{"compound": "PbBi₂HfO₆", "space_group": "No. 146", "system": "on the lattice of CaBi2HfO6", "method": "mBJ", "calculated minimum vertical band gap [eV]": 3.281}
{"compound": "C₂₈H₁₆N₂", "space_group": "No. 15", "system": "at 4.5 GPa", "method": "RS-DDH", "calculated minimum vertical band gap [eV]": 2.591}
{"compound": "Al₅N₃O₃", "space_group": "No. 25", "method": "HSE12", "calculated minimum vertical band gap [eV]": 5.689}
{"compound": "Rb5AgO2Te", "space_group": "P4/mmm", "method": "DFT-PBEsol", "calculated minimum vertical band gap [eV]": 1.320}
{"compound": "Li5PTe", "space_group": "P4/mmm", "method": "MS2", "calculated minimum vertical band gap [eV]": 2.110}
{"compound": "Na₂H₄GaO₄Cl", "space_group": "No. 129", "method": "DD-r2SCANH", "calculated minimum vertical band gap [eV]": 8.530}
{"compound": "trirutile lithium hexafluorotitanate", "method": "M08-HX", "calculated minimum vertical band gap [eV]": 10.80}
{"compound": "Y₆ScGaN₈", "space_group": "No. 10", "method": "r2SCAN+rVV10", "calculated minimum vertical band gap [eV]": 0.723}
{"compound": "Pb₂CdSnS₄", "space_group": "No. 99", "system": "+1% biaxial strain in the (001) plane", "method": "PBE0", "calculated minimum vertical band gap [eV]": 1.088}
{"compound": "C₈H₆O₂", "space_group": "No. 14", "method": "PBEsol+D3(BJ)", "calculated minimum vertical band gap [eV]": 3.030}
{"compound": "Na₅AgAs₂S₈", "space_group": "No. 6", "system": "+0.75% uniaxial strain along [010]", "method": "hybrid DFT (HSE06)", "calculated minimum vertical band gap [eV]": 2.965}
{"compound": "RuAsSe", "space_group": "No. 4", "method": "B3LYP", "calculated minimum vertical band gap [eV]": 2.372}
{"compound": "KCNS", "space_group": "No. 57", "method": "WC", "calculated minimum vertical band gap [eV]": 4.008}
{"compound": "Ag₂AlGaS₄", "space_group": "No. 121", "method": "CAM-B3LYP", "calculated minimum vertical band gap [eV]": 5.012}
{"compound": "corundum-type Mg₄Ta₂O₉", "space_group": "No. 165", "system": "+0.75% biaxial strain in the (0001) plane", "method": "DFT (r2SCAN)", "calculated minimum vertical band gap [eV]": 4.717}
{"compound": "CsYCdCl₆", "space_group": "No. 149", "system": "on the lattice of CsScCdCl6", "method": "r2SCAN0", "calculated minimum vertical band gap [eV]": 6.865}
{"compound": "TaRuFeTl", "space_group": "F-43m", "method": "HISS", "remark": "doubtful", "calculated minimum vertical band gap [eV]": 1.394}
{"compound": "Zr₄Pt₄SnGeSi₂", "space_group": "No. 6", "system": "-2.4% uniaxial strain along [001]", "method": "evGW@r2SCAN", "calculated minimum vertical band gap [eV]": 1.435}
{"compound": "Bi₃SbTe₆", "space_group": "No. 166", "system": "at 6 GPa", "method": "hybrid DFT (HSE06)", "calculated minimum vertical band gap [eV]": 0.412}
{"compound": "Cd₄MgHgBe₂Te₈", "space_group": "No. 44", "system": "+3.6% shear strain between [001] and [010]", "method": "hybrid DFT (HSE06)", "calculated minimum vertical band gap [eV]": 1.671, "directionally averaged hole effective mass (harmonic mean) [m_e]": 0.298, "strain energy [meV/atom]": 3.153, "tangential stress [GPa]": 0.888}
{"compound": "C₇H₁₁NO₄", "space_group": "No. 4", "system": "at 2 GPa", "method": "HSE06+D3(BJ)", "calculated minimum vertical band gap [eV]": 6.292, "directionally averaged hole effective mass (harmonic mean) [m_e]": 3.361}
{"compound": "Ga₂BN₃", "space_group": "No. 44", "system": "at 7.5 GPa", "method": "evGW@r2SCAN", "calculated minimum vertical band gap [eV]": 4.846}
{"compound": "Mg3HgZnTe5", "space_group": "R3m", "method": "DFT-PBEsol", "calculated minimum vertical band gap [eV]": 0.656}
{"compound": "stannite Cu2ZnSiTe4", "space_group": "I-42m", "system": "+2.4% biaxial strain in the (001) plane, other dimensions held", "method": "M06-HF", "calculated minimum vertical band gap [eV]": 5.843, "observed": "unstrained Cu2ZnSiTe4 (stannite, I-42m): band gap = 1.47 eV (300 K, direct)"}